According to DFT-PBE, tetragonal MnSe (#119) has a magnetic moment of 0.0 μB/atom.